formula; symmetry; system; method; remark; result
ZrHfCN; No. 160; biaxial ε_∥ = -1.5%, (0001) plane; PBEsol; -; ε_zz (z normal to the (0001) plane) 0.953 %
SnSSe; No. 10; ε_[001] = +3%, uniaxial; PBE+D3(BJ); without LO-TO splitting; highest Γ-point phonon frequency 296 cm^-1
1T-SnS2; -; sheared by +1.5% between the [11-20] and [0001] axes; MACE-MPA-0+D3(BJ) (machine-learned potential); -; "strain-induced change in total energy 0.207 meV/atom; shear stress component 0.199 GPa"
ScAsSe2Te; -; sheet, on the lattice of ScSbSe2Te; MS2; doubtful; electron affinity 4.70 eV
Ti2Si3C5; P3m1; at 4 GPa; r²SCAN; -; atomic volume 11.2 A^3/atom
NbSSe; -; sheet, +1% biaxial strain in its plane; PET-OMat-S (machine-learned potential); -; "strain-induced change in total energy 2.496 meV/atom; average in-plane stress σ_2D (+ tensile, − compressive) 1.127 N/m"
NiHfSi2; No. 51; -; PBE; -; average DOS within approximately ±0.2 eV of the Fermi level 0.434 states/eV per atom
SnAuInLi; No. 216; -; PBEsol; -; atomic volume 20.0 A^3/atom